Calculated properties

| compound | symmetry | system | theory | remark | result | measured |
|---|---|---|---|---|---|---|
| Cl4 Cs1 K2 Rb1 | P2/m | - | PBEsol | - | RI at 193 nm 2.102; optical extinction coefficient at a wavelength of 193 nm 0.360; long-wavelength index of refraction (isotropic average) 1.560 | - |
| H2 Lu1 O2 S2 Y1 | Pm | +2.4% isotropic strain within the (001) plane | DSH | doubtful | RI at 193 nm 2.878 | - |
| Au5 Mn1 | Pmmn | magnetic ordering: ferromagnetic | PBEsol | doubtful: two programs disagree under PBEsol | RI at 193 nm 1.509 | - |
| Cu3 Ti2 | P4/nmm | - | PBEsol | - | RI at 193 nm 1.043; optical extinction coefficient at a wavelength of 193 nm 2.351 | - |
| Be1 Mg2 Te3 | Cmc2_1 | - | mBJ | doubtful | RI at 193 nm 1.831 | - |
| trirutile zinc tantalate | - | - | PBEsol | - | RI at 193 nm 1.611; long-wavelength index of refraction (isotropic average) 2.386; refractive index difference ne − no 0.078 | - |
| calcite-type aluminum orthoborate | R-3c | - | r²SCAN | doubtful: two programs disagree under PBEsol | RI at 193 nm 1.912; optical extinction coefficient at a wavelength of 193 nm 0.000 | - |
| Cd3 S4 Sn1 | Pm | - | PBEsol | - | RI at 193 nm 1.889; optical extinction coefficient at a wavelength of 193 nm 1.943; long-wavelength index of refraction (isotropic average) 2.730 | - |
| rock-salt zinc sulphide | Fm-3m | (001) plane strained biaxially by -2.4%, remaining dimensions unchanged | r²SCAN | - | RI at 193 nm 1.889; optical extinction coefficient at a wavelength of 193 nm 2.646 | unstrained ZnS (β, F-43m): refractive index = 2.36 (single crystal, at 600 nm) |
| Ba1 O6 Sb4 | P4/mmm | - | r2SCAN+rVV10 | - | RI at 193 nm 1.868; optical extinction coefficient at a wavelength of 193 nm 1.677 | - |
| molybdenum trichloride (MoCl3) | Pm-3m | - | PBEsol | - | RI at 193 nm 1.223 | - |
| Cs2 F5 Pt1 | P4/mmm | same cell size and shape as Fr2PtF5 | PBEsol | - | RI at 193 nm 2.503; optical extinction coefficient at a wavelength of 193 nm 0.437 | - |
| ordered Ga0.8Al0.2P | I-4m2 | - | PBEsol | doubtful | RI at 193 nm 1.132 | - |
| Pt2 Si3 | P6_3/mmc | +1% strain applied along the [11-20] axis | r²SCAN | doubtful: two programs disagree under PBEsol | RI at 193 nm 1.999 | - |
| corundum-type vanadium(III) oxide | R-3c | +1% isotropic strain within the (11-20) plane | r²SCAN | - | RI at 193 nm 2.676 | - |
| NaAlS2 | R3m | - | PBEsol | - | RI at 193 nm 2.413; optical extinction coefficient at a wavelength of 193 nm 1.744; long-wavelength index of refraction (isotropic average) 2.256; refractive index difference ne − no -0.258 | - |
| Ag1 P1 S3 | Immm | - | PBEsol | doubtful: it relaxed to a cell whose proportions differ from the given one's by over 8% | RI at 193 nm 2.522; optical extinction coefficient at a wavelength of 193 nm 1.381; long-wavelength index of refraction (isotropic average) 2.457 | - |
| Mn1 Rh1 | Pm-3m | - | PBEsol | - | RI at 193 nm 0.875 | - |
| AgCu3 | P4/nmm | - | r²SCAN | doubtful: two programs disagree under PBEsol | RI at 193 nm 1.050 | - |
| Al3 Ga3 N4 Sb2 | P3m1 | - | r²SCAN | - | RI at 193 nm 1.443 | - |
| Cu7Si2 | P-3m1 | - | PBEsol | doubtful: two programs disagree under PBEsol | RI at 193 nm 1.496 | - |
| As1 Ga1 Rh5 | P4/mmm | same cell size and shape as Pt5GaAs | r²SCAN | doubtful: two programs disagree under PBEsol | RI at 193 nm 1.362 | - |
| H1 I1 Na2 | P4/mmm | - | PBEsol | - | RI at 193 nm 2.019; optical extinction coefficient at a wavelength of 193 nm 0.752; long-wavelength index of refraction (isotropic average) 1.840; refractive index difference ne − no -0.019 | - |
| CuCNSe | P63mc | - | PBEsol | - | RI at 193 nm 1.990; optical extinction coefficient at a wavelength of 193 nm 0.897; long-wavelength index of refraction (isotropic average) 2.237 | - |
| Al1 Au4 Ga3 Zr4 | P-43m | +3% strain applied along the [001] axis | r²SCAN | doubtful: two programs disagree under PBEsol | RI at 193 nm 1.593 | - |
| Mg2 Y3 | P4/mmm | - | revTPSS | doubtful | RI at 193 nm 0.712 | - |
| Au6 In1 Sn1 | Cmmm | - | r²SCAN | doubtful: two programs disagree under PBEsol | RI at 193 nm 1.184 | - |
| Nb1 S4 W1 | P2/m | - | r2SCAN+D3(BJ) | - | RI at 193 nm 2.412; optical extinction coefficient at a wavelength of 193 nm 2.137 | - |
| Cu3 Pt1 | Pmm2 | - | r²SCAN | doubtful: two programs disagree under PBEsol | RI at 193 nm 1.303 | - |
| F6 K2 Mo1 | P-3m1 | - | r²SCAN | doubtful: the cells may be in different spin or electronic states, so their differences needn't come from the stated change | RI at 193 nm 1.938 | - |
| TiAl3-type Pd3In | I4/mmm | - | PBEsol | doubtful: two programs disagree under PBEsol | RI at 193 nm 1.454 | - |